1. TiWCo5RuAl4 in Pmmm: BEEF-vdW (remark: doubtful: it includes the strain energy of another functional's geometry) E_form -0.43 eV per atom
2. stannite HgCu₂SiTe₄ in I4̄2m: DFT-HSE06 E_form -0.24 eV per atom
3. RhNbAs in Pnma: DFT-HSE06 E_form -0.83 eV per atom
4. W₁₁NbTa₄ in P4̄m2: DFT-HSE06 E_form -0.09 eV per atom
5. AlInBSb₃ in Cm: DFT (LDA) (remark: doubtful: it includes the strain energy of another functional's geometry) E_form 0.15 eV per atom
6. MnRu5 in Amm2: SevenNet-l3i5 (machine-learned potential) E_form 0.01 eV per atom
7. KGeO₆I in P312: DFT-r2SCAN E_form -1.18 eV per atom
8. TaSn₂VSe₈ in P2/m: vdW-DF-cx (remark: doubtful: it includes the strain energy of another functional's geometry) E_form -0.52 eV per atom
9. VCa₂O₄ in Pbam: DFT-PBEsol E_form -2.82 eV per atom
10. ZrCoGe in Pnma: SOGGA (remark: doubtful: it includes the strain energy of another functional's geometry) E_form -0.82 eV per atom
11. Bi₂CuRb₅ in R3̄m: AM05 E_form -0.31 eV per atom
12. Ga₃AlNi₈Ti₂Sc₂ in Cm: DFT-r2SCAN E_form -0.55 eV per atom
13. PtPdCo₃Fe₂ in Cm: DFT (LDA) (remark: doubtful: it includes the strain energy of another functional's geometry) E_form 0.04 eV per atom
14. AlTi₂HfN in Cmcm: TM (remark: doubtful: it includes the strain energy of another functional's geometry) E_form -1.04 eV per atom
15. Sn₃Se₄ in C2/m: SevenNet-0 (machine-learned potential) E_form -0.39 eV per atom
16. MgO (magnesium oxide) in P6₃mc: BLYP E_form -2.86 eV per atom [measured: MgO (Fm-3m): formation enthalpy -602 kJ/mol, or -3.12 eV/atom (298 K)]